Simulation summary

[r2SCAN with HSE06 band edges] MgZnO2 (Pmc21), La on Zn's site, an ordered alloy (remark: a further charge may be stable; this method missed its lab check): highest stable charge = 1 e, lowest stable charge = 0.00 e
[DD-RSH-CAM] YAG (Y3Al5O12) (Ia-3d), As on O's site (remark: the carriers may be the host's own; a charge may not be stable; a further charge may be stable; this method missed its lab check): highest stable charge = 7 e